{"compound": "Cl8NpPb2Tl", "space_group": "Pmmm", "method": "r2SCAN+rVV10 shifted to the HSE06 gap", "long-wavelength limit of the optical refractive index n_∞": 1.98, "electronic part of the relative permittivity (ε_el)": 3.92, "real part of the complex refractive index at 589 nm": 2.03, "optical anisotropy Δn in the long-wavelength limit": 0.025, "birefringence Δn at 589 nm": 0.030, "reciprocal dispersive power": 26}
{"compound": "KO3PbRb", "space_group": "C2/c", "method": "r2SCAN shifted to the HSE06 gap", "long-wavelength limit of the optical refractive index n_∞": 1.85, "electronic part of the relative permittivity (ε_el)": 3.42, "real part of the complex refractive index at 589 nm": 1.92, "optical anisotropy Δn in the long-wavelength limit": 0.132, "birefringence Δn at 589 nm": 0.151, "reciprocal dispersive power": 13}
{"compound": "Ba4Bi3O12Sb", "space_group": "C2/m", "method": "r2SCAN shifted to the HSE06 gap", "long-wavelength limit of the optical refractive index n_∞": 2.41, "electronic part of the relative permittivity (ε_el)": 5.78, "real part of the complex refractive index at 589 nm": 2.94, "optical anisotropy Δn in the long-wavelength limit": 0.054, "birefringence Δn at 589 nm": 0.222, "photon energy at which the direct absorption coefficient reaches 1 μm⁻¹ [eV]": 1.72}
{"compound": "Ca3Zr3WN8", "space_group": "R-3m", "method": "r2SCAN shifted to the HSE06 gap", "long-wavelength limit of the optical refractive index n_∞": 2.83, "electronic part of the relative permittivity (ε_el)": 8.01, "real part of the complex refractive index at 589 nm": 3.32, "optical anisotropy Δn in the long-wavelength limit": 0.321, "birefringence Δn at 589 nm": 0.523, "photon energy at which the direct absorption coefficient reaches 1 μm⁻¹ [eV]": 2.04}
{"compound": "Ag2Cs2Te4Zr", "space_group": "C222", "method": "r2SCAN+rVV10 shifted to the HSE06 gap", "long-wavelength limit of the optical refractive index n_∞": 2.50, "electronic part of the relative permittivity (ε_el)": 6.23, "real part of the complex refractive index at 589 nm": 2.80, "optical anisotropy Δn in the long-wavelength limit": 0.036, "birefringence Δn at 589 nm": 0.055, "photon energy at which the direct absorption coefficient reaches 1 μm⁻¹ [eV]": 2.52}
{"compound": "K3LiO7P2", "space_group": "C222_1", "method": "r2SCAN shifted to the HSE06 gap", "long-wavelength limit of the optical refractive index n_∞": 1.54, "electronic part of the relative permittivity (ε_el)": 2.37, "real part of the complex refractive index at 589 nm": 1.55, "optical anisotropy Δn in the long-wavelength limit": 0.006, "birefringence Δn at 589 nm": 0.007, "reciprocal dispersive power": 82}
{"compound": "Cs2Tl2SnBr6", "space_group": "C2/m", "method": "r2SCAN+rVV10 shifted to the HSE06 gap", "long-wavelength limit of the optical refractive index n_∞": 2.01, "electronic part of the relative permittivity (ε_el)": 4.04, "real part of the complex refractive index at 589 nm": 2.12, "optical anisotropy Δn in the long-wavelength limit": 0.077, "birefringence Δn at 589 nm": 0.115, "reciprocal dispersive power": 12}
{"compound": "CrLi4O6V", "space_group": "C2", "method": "r2SCAN+U shifted to the HSE06 gap", "long-wavelength limit of the optical refractive index n_∞": 2.25, "electronic part of the relative permittivity (ε_el)": 5.05, "real part of the complex refractive index at 589 nm": 2.46, "optical anisotropy Δn in the long-wavelength limit": 0.204, "birefringence Δn at 589 nm": 0.322, "photon energy at which the direct absorption coefficient reaches 1 μm⁻¹ [eV]": 2.50}
{"compound": "Ba4CeO12Pd3", "space_group": "C2/m", "method": "r2SCAN shifted to the HSE06 gap", "long-wavelength limit of the optical refractive index n_∞": 2.34, "electronic part of the relative permittivity (ε_el)": 5.48, "real part of the complex refractive index at 589 nm": 2.46, "optical anisotropy Δn in the long-wavelength limit": 0.147, "birefringence Δn at 589 nm": 0.172, "reciprocal dispersive power": 14}
{"compound": "BaCu3O12Ti4", "space_group": "Im-3", "method": "r2SCAN shifted to the HSE06 gap", "long-wavelength limit of the optical refractive index n_∞": 2.38, "electronic part of the relative permittivity (ε_el)": 5.66, "real part of the complex refractive index at 589 nm": 2.49, "reciprocal dispersive power": 16, "photon energy at which the direct absorption coefficient reaches 1 μm⁻¹ [eV]": 3.53, "calculated absorption onset energy minus bandgap [eV]": 0.29}
{"compound": "AsCuSr", "space_group": "I4_1md", "method": "r2SCAN shifted to the HSE06 gap", "long-wavelength limit of the optical refractive index n_∞": 3.37, "electronic part of the relative permittivity (ε_el)": 11.3, "real part of the complex refractive index at 589 nm": 4.52, "optical anisotropy Δn in the long-wavelength limit": 0.412, "birefringence Δn at 589 nm": 1.540, "photon energy at which the direct absorption coefficient reaches 1 μm⁻¹ [eV]": 0.89}
{"compound": "C10H17NO", "space_group": "P-1", "method": "r2SCAN+rVV10 shifted to the HSE06 gap", "long-wavelength limit of the optical refractive index n_∞": 1.71, "electronic part of the relative permittivity (ε_el)": 2.91, "real part of the complex refractive index at 589 nm": 1.75, "optical anisotropy Δn in the long-wavelength limit": 0.334, "birefringence Δn at 589 nm": 0.407, "reciprocal dispersive power": 22}
{"compound": "GeSe3Tl2", "space_group": "P-1", "method": "r2SCAN+rVV10 shifted to the HSE06 gap", "long-wavelength limit of the optical refractive index n_∞": 2.92, "electronic part of the relative permittivity (ε_el)": 8.54, "real part of the complex refractive index at 589 nm": 3.54, "optical anisotropy Δn in the long-wavelength limit": 0.276, "birefringence Δn at 589 nm": 0.473, "photon energy at which the direct absorption coefficient reaches 1 μm⁻¹ [eV]": 1.90}
{"compound": "Ba3S7Zr2", "space_group": "Cmmm", "method": "r2SCAN+rVV10 shifted to the HSE06 gap", "long-wavelength limit of the optical refractive index n_∞": 2.69, "electronic part of the relative permittivity (ε_el)": 7.23, "real part of the complex refractive index at 589 nm": 3.24, "optical anisotropy Δn in the long-wavelength limit": 0.079, "birefringence Δn at 589 nm": 0.057, "photon energy at which the direct absorption coefficient reaches 1 μm⁻¹ [eV]": 2.08}
{"compound": "BiGaO6Sr2", "space_group": "I4/m", "method": "r2SCAN shifted to the HSE06 gap", "long-wavelength limit of the optical refractive index n_∞": 2.17, "electronic part of the relative permittivity (ε_el)": 4.70, "real part of the complex refractive index at 589 nm": 2.38, "optical anisotropy Δn in the long-wavelength limit": 0.013, "birefringence Δn at 589 nm": 0.050, "photon energy at which the direct absorption coefficient reaches 1 μm⁻¹ [eV]": 2.30}
{"compound": "InVTe3", "space_group": "P21/m", "method": "r2SCAN+rVV10 shifted to the HSE06 gap", "long-wavelength limit of the optical refractive index n_∞": 3.78, "electronic part of the relative permittivity (ε_el)": 14.3, "real part of the complex refractive index at 589 nm": 3.78, "optical anisotropy Δn in the long-wavelength limit": 0.336, "birefringence Δn at 589 nm": 0.615, "photon energy at which the direct absorption coefficient reaches 1 μm⁻¹ [eV]": 0.92}